Calculated properties

Task: estimate the rev-vdW-DF2//r²SCAN+rVV10 result for the reaction O-Al(OMe)2* + H2O → O-Al(OH)(OMe)* + MeOH (co-reactant's ligand exchange; following O-H* + Al(OMe)3 → O-Al(OMe)2* + MeOH; the grafted Al is bonded to one O and one OH of the surface) on (101) surface of α-cristobalite SiO2 with 4.9 Q³ silanols per nm² (1.63 nm² cell) (remark: not checked against measurements).
Answer: E(pre-reaction complex) − E(surface) − E(gas-phase reactant) -1.00 eV, net energy change from isolated reactants to isolated products 1.04 eV, overall reaction energy at the most favourable site found (isolated reactants → isolated products) 0.00 eV, E(adsorbed products before desorption) − E(separated reactants) -0.72 eV and energy required to desorb the gaseous product 1.76 eV

Task: estimate the ωB97M-V//r²SCAN+rVV10 result for the ligand transfer F* + AlCl(CH3)2 → Cl* + AlF(CH3)2, which hands Cl to a top Al atom (originally bonded to 5 F) on five-coordinate site of α-AlF3(01-12) (1.92 nm² cell) (remark: not checked against measurements).
Answer: E_ads of the reactant prior to reaction (more negative = stronger binding) -2.17 eV

Task: estimate the r²SCAN+rVV10 result for the reaction SiH3CH3(g) → SiH3* + CH3* (dissociative adsorption; SiH3 goes to the Ge rest atom and CH3 to the Ge adatom) at an adatom and the nearest rest atom (bare Ge and bare Ge) on clean Ge(111)-2×2 with adatoms (1.66 nm² cell) (remark: not checked against measurements).
Answer: adsorption energy before reaction, E(adsorbed) − E(separated) -0.33 eV and reaction energy relative to the separated reactants -0.87 eV

Q: What does RPBE//r²SCAN+rVV10 give for the ligand transfer F* + AlCl(CH3)2 → CH3* + AlFCl(CH3), which hands CH3 to a top Al atom (originally bonded to 3 O and 3 F; already with 2 CH3 in place of as many F) on fluorinated α-Al2O3(0001), with 15.3 F per nm² (1.37 nm² cell) (remark: not checked against measurements)?
A: The E_ads of the reactant prior to reaction (more negative = stronger binding) is 0.21 eV.

Task: estimate the HSE06-D3(BJ)//r²SCAN+rVV10 result for the etch step (*Si)(*SiH)Si(OH)2 + HF(g) → (*SiH)SiF(OH)2 + *SiH (HF breaking the Si-Si back bond; once the site has reacted with 1 H2O) on H-covered Si(110) with one adatom bound to each topmost Si (1.25 nm² cell) (remark: not checked against measurements).
Answer: E_ads = E(surface + reactant) − E(surface) − E(reactant) -0.52 eV and reaction energy from separated reactants to product -1.80 eV

Task: estimate the rev-vdW-DF2//r²SCAN+rVV10 result for the ligand transfer F* + CCl4 → Cl* + CFCl3, which hands Cl to a top Hf atom (originally bonded to 5 F and 1 O) on amorphous HfO2 film surface carrying 6.7 fluorine atoms per nm² (1.19 nm² cell) (remark: not checked against measurements; one patch of a glass that a learned potential made; the surface is metastable, as it has a lower form).
Answer: E_ads of the reactant prior to reaction (more negative = stronger binding) -0.60 eV, energy of reaction between the separated reactants and the separated products 0.09 eV, energy of reaction from the isolated reactants to the adsorbed products, without desorption -0.46 eV and energy change on desorption of the gaseous product 0.56 eV

Q: What does HSE06-D3(BJ)//r²SCAN+rVV10 give for the reaction SiH4(g) → SiH3* + H* (dissociative adsorption; SiH3 goes to the N rest atom and H to the In adatom) at an adatom and the nearest rest atom (bare In and bare N) on In-adatom-stabilized clean InN(000-1)-(2×2) surface (1.30 nm² cell) (remark: not checked against measurements)?
A: The adsorption energy before reaction, E(adsorbed) − E(separated) is -1.00 eV and the reaction energy relative to the separated reactants is -3.61 eV.

Task: estimate the RPBE//r²SCAN+rVV10 result for the ligand transfer Cl* + Ga(CH3)3 → CH3* + GaCl(CH3)2, which hands CH3 to a top Ni atom (originally bonded to 5 Cl) on NiCl2(10-14) (1.44 nm² cell) (remark: not checked against measurements).
Answer: E_ads of the reactant prior to reaction (more negative = stronger binding) 0.41 eV and reaction energy with the surface in its lowest-energy configuration found, separated reactants to separated products 0.74 eV

Task: estimate the HSE06-D3(BJ)//r²SCAN+rVV10 result for the etch step NF3(g) → F (on 1 Zn) + F (on 2 Zn) + NF (on 1 O), with the surface's Zn-O formed, and Zn-O parted (NF3 breaking its N-F bond) on bare wurtzite ZnO(10-10) (1.34 nm² cell) (remark: not checked against measurements).
Answer: E_ads = E(surface + reactant) − E(surface) − E(reactant) -0.30 eV and reaction energy from separated reactants to product -2.66 eV

Task: estimate the RPBE//r²SCAN+rVV10 result for the ligand transfer F* + SiHCl(CH3)2 → Cl* + SiHF(CH3)2, which hands Cl to a top Hf atom (originally bonded to 6 F) on HfOF2 in the amorphous phase (1.39 nm² cell) (remark: not checked against measurements; one site of one small amorphous model).
Answer: E_ads of the reactant prior to reaction (more negative = stronger binding) 0.41 eV, energy of reaction between the separated reactants and the separated products -0.03 eV, energy of reaction from the isolated reactants to the adsorbed products, without desorption 0.19 eV and energy change on desorption of the gaseous product -0.22 eV

Q: What does HSE06-D3(BJ)//r²SCAN+rVV10 give for the etch step CF3I(g) → CF2 (near the surface, with no covalent bond to it) + F (on 1 Si) + I (on 1 C and 1 Si) (CF3I breaking its C-I bond) on adsorbate-free 4H-SiC(11-20) (1.07 nm² cell) (remark: not checked against measurements)?
A: The E_ads of the reactant prior to reaction (more negative = stronger binding) is -1.16 eV and the reaction energy from the separated reactants to the product is -1.64 eV.

Task: estimate the rev-vdW-DF2//r²SCAN+rVV10 result for the reaction H2O → OH* + H* (dissociative adsorption) on adsorbate-free Cu(111) (0.88 nm² cell) (remark: not checked against measurements).
Answer: adsorption energy before reaction, E(adsorbed) − E(separated) -0.29 eV, reaction energy relative to the separated reactants -0.15 eV and reaction energy ΔE, separated reactants → product, at the most favorable site found -0.22 eV

Q: What does r²SCAN+rVV10 give for the reaction N-H* + Ta(OEt)5 → N-Ta(OEt)4* + EtOH (first ligand exchange) on β-Si3N4(0001) slab with 6.0 NH2 and 6.0 NH surface sites per nm² (1.50 nm² cell) (remark: not checked against measurements)?
A: The E(pre-reaction complex) − E(surface) − E(gas-phase reactant) is -1.46 eV, the net energy change from isolated reactants to isolated products is -0.19 eV, the E(adsorbed products before desorption) − E(separated reactants) is -0.78 eV and the energy required to desorb the gaseous product is 0.59 eV.

Task: estimate the HSE06-D3(BJ)//r²SCAN+rVV10 result for the ligand transfer F* + SiCl(CH3)3 → Cl* + SiF(CH3)3, which hands Cl to a top Zr atom (originally bonded to 5 F and 3 O) on fluorinated m-ZrO2(-111), F areal density 18.0 × 10¹⁴ cm⁻² (1.33 nm² cell) (remark: not checked against measurements; the starting site has a lower form; the surface is metastable, as it has a lower form).
Answer: E_ads of the reactant prior to reaction (more negative = stronger binding) -0.71 eV, energy of reaction from the isolated reactants to the adsorbed products, without desorption -0.67 eV and reaction energy with the surface in its lowest-energy configuration found, separated reactants to separated products -0.02 eV

Task: estimate the rev-vdW-DF2//r²SCAN+rVV10 result for the reaction O-H* + SnEt4 → O-SnEt3* + C2H6 (first ligand exchange) on hydroxylated (110) face of rutile SnO2 with 4.7 terminal OH and 4.7 bridging OH per nm² (1.29 nm² cell) (remark: not checked against measurements; sensitive to the slab's thickness).
Answer: adsorption energy before reaction, E(adsorbed) − E(separated) -0.57 eV and reaction energy from separated reactants to separated products, best site found -1.12 eV

Task: estimate the ωB97M-V//r²SCAN+rVV10 result for the reaction SbH3(g) → SbH2* + H* (dissociative adsorption; SbH2 goes to the Ga atom and H to the As atom) at two bonded surface atoms (bare Ga and bare As) on bare GaAs(110) (1.35 nm² cell) (remark: not checked against measurements).
Answer: adsorption energy before reaction, E(adsorbed) − E(separated) -0.69 eV, reaction energy relative to the separated reactants -0.44 eV and reaction energy ΔE, separated reactants → product, at the most favorable site found -1.03 eV

Task: estimate the HSE06-D3(BJ)//r²SCAN+rVV10 result for the ligand transfer F* + SiCl3(CH3) → Cl* + SiFCl2(CH3), which hands Cl to a top Zr atom (originally bonded to 6 F) on β-ZrF4 (-111) surface (1.80 nm² cell) (remark: not checked against measurements).
Answer: E_ads of the reactant prior to reaction (more negative = stronger binding) -0.64 eV, energy of reaction between the separated reactants and the separated products -0.22 eV, energy of reaction from the isolated reactants to the adsorbed products, without desorption -0.89 eV and energy change on desorption of the gaseous product 0.67 eV